First-principles data

Task: estimate the r2SCAN result for Pa3Si (protactinium silicide) [P63/mmc].
Answer: density 13.74 g/cm³, energy above competing phases 121 meV/atom, cohesive energy 6.15 eV/atom and states at Fermi level 1.94 per eV per atom